crystal & symmetry & system & measured & functional & remark & result \\
\hline
Al3 Ca3 N5 & P-1, no. 2 & - & - & r2SCAN meta-GGA & - & net magnetic moment 0.00 μB per atom \\
B2 Cr1 Ta2 & P4/mbm, no. 127 & (100) facet, spin-unpolarized & - & r2SCAN+rVV10 & - & surface energy 4.32 J/m² \\
Sc5 Te1 & P4/mmm, no. 123 & - & - & r2SCAN+rVV10 & the magnetic order is undecided & net magnetic moment 0.05 μB per atom \\
Ag1 Ba6 In3 & P2$_{1}$/m, no. 11 & - & - & r2SCAN+rVV10 & - & density 5.46 g/cm³; energy above competing phases 39 meV/atom; cohesive energy 2.84 eV/atom; states at Fermi level 0.66 per eV per atom \\
Bi2FeO6 & P42/mnm & - & - & r2SCAN+U & - & computed band gap 0.00 eV \\
Mn5Ga & Cmmm & (010) surface & - & RPBE & relaxed again to a c axis 7% shorter than its try's & adsorption energy of O by RPBE -1.37 eV; adsorption energy of C by RPBE 0.48 eV; adsorption energy of C less that of O by RPBE 1.85 eV \\
I3 In2 Tl1 & P2$_{1}$/m, no. 11 & - & - & r2SCAN+rVV10 & - & formation energy -0.59 eV per atom \\
BiAlO3 & R3m & (0001) surface & - & r2SCAN meta-GGA & - & surface energy 1.14 J/m² \\
Ba2 Ni1 O6 W1 & Fm-3m, no. 225 & (111) facet & - & r2SCAN+U+rVV10 & about 1.5 eV more on a face of like energy & semilocal electron affinity 1.29 eV; semilocal ionisation energy 4.92 eV \\
In4Se3 & Pnnm & - & - & r2SCAN+rVV10 & - & formation energy -0.55 eV per atom \\
Al3 La2 Pd4 & Cmce, no. 64 & face: (1 3 1) & - & r2SCAN meta-GGA & - & surface energy of the lowest termination of (131) 1.00 J/m² \\
Ce1 Si1 & Pnma, no. 62 & - & - & r2SCAN+rVV10 & - & elongation of the equilibrium shape 1.03; flatness of the equilibrium shape 1.18; share of the equilibrium shape on its main form of face 25 %; mean surface energy of the equilibrium shape 1.192 J/m²; formation energy of a 5 nm particle -0.499 eV per atom \\
Zr5In3Si & P63/mcm & - & - & r2SCAN+rVV10 & - & shear modulus 69 GPa; Young's modulus 170 GPa \\
Ca1 Ni4 Zn1 & Cmmm, no. 65 & - & - & r2SCAN meta-GGA & - & density 6.79 g/cm³; energy above competing phases -3 meV/atom; cohesive energy 3.86 eV/atom; states at Fermi level 0.73 per eV per atom \\
Lu2CdS4 & Fd-3m & - & - & r2SCAN+rVV10 & - & shear modulus 25 GPa; Young's modulus 68 GPa \\
Al1 Cu1 S1 Se1 & Cc, no. 9 & - & - & the study of doping limits (r2SCAN, against HSE06's band edges) & - & n-type doping limit below the conduction-band bottom 1.30 eV; p-type doping limit above the valence-band top -0.19 eV \\
Nb2Ni3Si & P63/mmc & - & - & r2SCAN meta-GGA & - & volume 12.9 Å³ per atom \\
C1 Mg2 & Fm-3m, no. 225 & - & - & DD-RSH-CAM & - & computed band gap 1.55 eV \\
Hg2 N1 Ta3 & P4$_{1}$32, no. 213 & - & - & r2SCAN meta-GGA & - & density 16.93 g/cm³; energy above competing phases 286 meV/atom; cohesive energy 5.16 eV/atom; states at Fermi level 0.17 per eV per atom \\
Be3 Ta1 & R-3m, no. 166 & (0001) facet & - & r2SCAN meta-GGA & - & adsorption energy of whole H2 in r2SCAN -0.46 eV \\
Ru1 V8 & I4/mmm, no. 139 & - & - & r2SCAN meta-GGA & - & volume 13.2 Å³ per atom \\
Al1 Au1 Lu1 & P-62m, no. 189 & V$_\text{Al}^{0}$, μ_Al at the Al-rich limit & - & r2SCAN meta-GGA & - & formation energy 1.92 eV \\
O5 Sr1 Zn4 & P3m1, no. 156 & - & - & HSE06 hybrid DFT & - & computed band gap 1.53 eV \\
Ga2 Si1 Te1 & I-42d, no. 122 & (101) facet & - & HSE06, as a correction to r2SCAN+rVV10 & - & ionisation energy by HSE06 4.84 eV; electron affinity by HSE06 at the most stable face 3.47 eV \\
Ag1 In3 Sr2 & Cm, no. 8 & - & - & r2SCAN meta-GGA & - & mean energy of a set of vacancies 1.09 eV \\
Ag1 Cu4 Zr1 & F-43m, no. 216 & (110) facet & - & r2SCAN meta-GGA & - & work function 4.48 eV \\
Ni4Pt4Ga & I4/mmm & - & - & r2SCAN meta-GGA & - & volume 13.1 Å³ per atom \\
Ru1 Ta5 & C2/m, no. 12 & - & - & r2SCAN meta-GGA & - & bulk modulus 226 GPa \\
Ga2 Mg6 Sr1 & P4/mmm, no. 123 & - & - & r2SCAN meta-GGA & - & bulk modulus 42 GPa \\
Mn10 Sb3 Si3 & P-62m, no. 189 & (10-11) facet & - & r2SCAN meta-GGA & - & surface energy 0.78 J/m² \\
Au1 Cs4 K2 & I4/mmm, no. 139 & (001) facet & - & r2SCAN meta-GGA & - & surface energy 0.06 J/m² \\
alpha-GeTe & R3m & - & hole mass 0.3 m_e (2e+20 carriers per cm³, density-of-states) & r2SCAN, without spin-orbit coupling, averaged at 300 K, over all directions & - & mean hole mass 0.16 mₑ \\